reaction MoH2(EtCp)2* + O* → MoH2(cyclo[C(CH2CH2)CHCHCHCH])(EtCp)* + OH* on Mo(110) precovered with 9.1 O per nm², 1.75 nm² cell by harmonic transition-state theory on r²SCAN+rVV10//rev-vdW-DF2 (remark: the same calculation in rev-vdW-DF2 missed its lab check on clean surfaces' barriers; an adsorbate's ring lies on the surface, and has nearly left its metal; may be too fast, as any rise to the separated fragments isn't counted) → log10 of the forward rate constant in s⁻¹ (200 °C, per site at unit coverages) -14.5, log10 of the forward rate constant in s⁻¹ (300 °C, per site at unit coverages) -10.0, log10 of the forward rate constant in s⁻¹ (400 °C, per site at unit coverages) -6.9
reaction CoCp2* → Co(cyclo[CCHCHCHCH])(Cp)* + H* on Co/Si-terminated CoSi(100) precovered with 14.1 Si per nm², 1.56 nm² cell by harmonic transition-state theory on rev-vdW-DF2 (remark: this method missed its lab check on clean surfaces' barriers; may be too fast, as any rise to the separated fragments isn't counted) → log10 of the forward rate constant in s⁻¹ (200 °C) 7.7, log10 of the forward rate constant in s⁻¹ (300 °C) 8.5, log10 of the forward rate constant in s⁻¹ (400 °C) 9.2, log10 of the reaction probability per collision from the gas (300 °C) -0.3
Ir(CH2CHCH2)3* → Ir(CH2CHCH2)2* + CH2CHCH2* on CO-precovered Ir(111) (5.6 CO/nm²), 1.61 nm² cell by harmonic transition-state theory on optB88-vdW//rev-vdW-DF2 (remark: the same calculation in rev-vdW-DF2 missed its lab check on clean surfaces' barriers; the barrier may be too high, as the path starts above the reactants' lowest state; no saddle was found on the path; may be too fast, as any rise to the separated fragments isn't counted) → log10 of the forward rate constant in s⁻¹ (200 °C) 6.9, log10 of the forward rate constant in s⁻¹ (300 °C) 8.1, log10 of the forward rate constant in s⁻¹ (400 °C) 9.0
cleavage of one Cl atom from adsorbed SiBrCl to form SiBr* and Cl* on the Sc/Si termination of ScSi(010) (axes chosen so that c < a < b) by harmonic transition-state theory on RPBE//rev-vdW-DF2 (remark: the barrier may be far too high, as the path may not begin at the reactant's lowest pose; the saddle is mainly another motion than the bond's breaking) → log10 of the forward rate constant in s⁻¹ (200 °C) 8.2, log10 of the forward rate constant in s⁻¹ (300 °C) 9.0, log10 of the forward rate constant in s⁻¹ (400 °C) 9.5
reaction Ru(Me-amd)2* → Ru(CH3NC(CH3)NCH2)(Me-amd)* + H* on Ru(10-15), Me-amd: N,N'-dimethylacetamidinate by harmonic transition-state theory on r²SCAN+rVV10//rev-vdW-DF2 (remark: the same calculation in rev-vdW-DF2 missed its lab check on barriers; the barrier may be far too high, as the path may not begin at the reactant's lowest pose) → log10 of the forward rate constant in s⁻¹ (200 °C) 7.6, log10 of the forward rate constant in s⁻¹ (300 °C) 8.5, log10 of the forward rate constant in s⁻¹ (400 °C) 9.2, log10 of the backward rate constant in s⁻¹ (300 °C, per site at unit coverages) 4.1
reaction Rh(hfac)(CO)2* → Rh(CO)2* + hfac* on Rh(111) precovered with 15.9 Zn per nm², 1.57 nm² cell, hfac: hexafluoroacetylacetonate by harmonic transition-state theory on RPBE//rev-vdW-DF2 (remark: may be too fast, as any rise to the separated fragments isn't counted; the reactant is unbound in this method, so this means little) → log10 of the forward rate constant in s⁻¹ (200 °C) 8.4, log10 of the forward rate constant in s⁻¹ (300 °C) 9.4, log10 of the forward rate constant in s⁻¹ (400 °C) 10.0
AlHCl2* → AlHCl* + Cl*, Al/Cu-terminated η2-CuAl(001), axes b < c < a by harmonic transition-state theory on rev-vdW-DF2 (remark: this method missed its lab check on barriers) → log10 of the forward rate constant in s⁻¹ (200 °C) 8.8, log10 of the forward rate constant in s⁻¹ (300 °C) 9.5, log10 of the forward rate constant in s⁻¹ (400 °C) 10.1, log10 of the backward rate constant in s⁻¹ (300 °C, per site at unit coverages) 9.4, log10 of the reaction probability per collision from the gas (300 °C) 0.0
the reaction Ni(PF3)4* → Ni(PF3)3* + PF3* on Al/Ni-terminated NiAl(110) precovered with 1.8 PF3 per nm², 1.64 nm² cell by harmonic transition-state theory on rev-vdW-DF2 (remark: this method missed its lab check on clean surfaces' barriers; may be too fast, as any rise to the separated fragments isn't counted) → log10 of the forward rate constant in s⁻¹ (200 °C) 1.0, log10 of the forward rate constant in s⁻¹ (300 °C) 3.3, log10 of the forward rate constant in s⁻¹ (400 °C) 4.9, log10 of the reaction probability per collision from the gas (300 °C, if the layer doesn't block it) -9.2
*SiH4 → *SiH3 + *H on the Si/Ti-terminated Ti5Si3(0001) facet by harmonic transition-state theory on rev-vdW-DF2 (remark: this method missed its lab check on barriers; the program warned about an electronic state; it probably has a faster way to split) → log10 of the forward rate constant in s⁻¹ (200 °C) 9.0, log10 of the forward rate constant in s⁻¹ (300 °C) 9.7, log10 of the forward rate constant in s⁻¹ (400 °C) 10.3, log10 of the backward rate constant in s⁻¹ (300 °C, per site at unit coverages) 0.6, log10 of the reaction probability per collision from the gas (300 °C) 0.0
the reaction Si3H8* + F* → SiH3SiH2SiH2* + HF* on Si-terminated C54-TiSi2(111) precovered with 13.2 F per nm², 1.36 nm² cell by harmonic transition-state theory on RPBE//rev-vdW-DF2 (remark: the surface itself rearranges; the layer rearranges into a lower form than its reference; it may split as it lands; the layer has a lower arrangement that the search missed; the barrier may be too high, as the path starts above the reactants' lowest state; the search may have missed a lower arrangement of the layer; may include a further rebuilding of the surface; the layer is metastable; may be too fast, as any rise to the separated fragments isn't counted) → log10 of the forward rate constant in s⁻¹ (200 °C, per site at unit coverages) -16.5, log10 of the forward rate constant in s⁻¹ (300 °C, per site at unit coverages) -11.6, log10 of the forward rate constant in s⁻¹ (400 °C, per site at unit coverages) -8.1
Ni(CH2CHCH2)2* → Ni(CH2CHCH2)* + CH2CHCH2* on Si-terminated NiSi2(111) with 5.2 CH2CHCH2 nm⁻² preadsorbed, 1.15 nm² cell by harmonic transition-state theory on optB88-vdW//rev-vdW-DF2 (remark: the same calculation in rev-vdW-DF2 missed its lab check on clean surfaces' barriers; the surface itself rearranges; it may split as it lands; the layer has a lower arrangement that the search missed; the layer rearranges into a higher form than its reference, and a lower one may exist; the search may have missed a lower arrangement of the layer; may be too fast, as any rise to the separated fragments isn't counted) → log10 of the forward rate constant in s⁻¹ (200 °C) 2.0, log10 of the forward rate constant in s⁻¹ (300 °C) 3.4, log10 of the forward rate constant in s⁻¹ (400 °C) 4.4
decomposition of adsorbed SiBr3N(CH3)2 to adsorbed SiBr2N(CH3)2 and adsorbed Br on silicon-terminated HfSi(210) (indexed with b < c < a) by harmonic transition-state theory on optB88-vdW//rev-vdW-DF2 (remark: the same calculation in rev-vdW-DF2 missed its lab check on barriers; the saddle is mainly another motion than the bond's breaking) → log10 of the forward rate constant in s⁻¹ (200 °C) 9.5, log10 of the forward rate constant in s⁻¹ (300 °C) 9.8, log10 of the forward rate constant in s⁻¹ (400 °C) 10.1, log10 of the reaction probability per collision from the gas (300 °C) 0.0
reaction Ni(dmap)2* → Ni(dmap)* + dmap* on Ni/Si-terminated NiSi(111) precovered with 1.3 dmap per nm², 1.54 nm² cell, dmap: 1-dimethylamino-2-propoxide by harmonic transition-state theory on r²SCAN+rVV10//rev-vdW-DF2 (remark: the same calculation in rev-vdW-DF2 missed its lab check on clean surfaces' barriers; an earlier saddle may be higher; may be too fast, as any rise to the separated fragments isn't counted) → log10 of the forward rate constant in s⁻¹ (200 °C) 6.7, log10 of the forward rate constant in s⁻¹ (300 °C) 7.7, log10 of the forward rate constant in s⁻¹ (400 °C) 8.4, log10 of the reaction probability per collision from the gas (300 °C, if the layer doesn't block it) 0.0
*CHN(CH)CHCHN → *CHN(C)CHCHN + *H on the Co/Si-terminated CoSi2(110) facet by harmonic transition-state theory on RPBE//rev-vdW-DF2 → log10 of the forward rate constant in s⁻¹ (200 °C) 3.8, log10 of the forward rate constant in s⁻¹ (300 °C) 5.4, log10 of the forward rate constant in s⁻¹ (400 °C) 6.6
the reaction Ru(C6H6)(chd)* → Ru(chd)* + C6H6* on Al-terminated RuAl(100) precovered with 6.2 CH3 per nm², 1.61 nm² cell, chd: 1,3-cyclohexadiene by harmonic transition-state theory on r²SCAN+rVV10//rev-vdW-DF2 (remark: the same calculation in rev-vdW-DF2 missed its lab check on clean surfaces' barriers; may be too fast, as any rise to the separated fragments isn't counted) → log10 of the forward rate constant in s⁻¹ (200 °C) -5.2, log10 of the forward rate constant in s⁻¹ (300 °C) -2.2, log10 of the forward rate constant in s⁻¹ (400 °C) -0.1, log10 of the reaction probability per collision from the gas (300 °C, if the layer doesn't block it) -12.6
reaction SiH4(a) + Br(a) → SiH3(a) + HBr(a) on Si-terminated (112) tetragonal WSi2 precovered to 6.4 Br per nm², 1.24 nm² cell by harmonic transition-state theory on RPBE//rev-vdW-DF2 (remark: the surface itself rearranges; the layer rearranges into a higher form than its reference, and a lower one may exist; the layer has a lower arrangement that the search missed; the barrier may be too high, as the path starts above the reactants' lowest state) → log10 of the forward rate constant in s⁻¹ (200 °C, per site at unit coverages) -16.2, log10 of the forward rate constant in s⁻¹ (300 °C, per site at unit coverages) -11.3, log10 of the forward rate constant in s⁻¹ (400 °C, per site at unit coverages) -7.8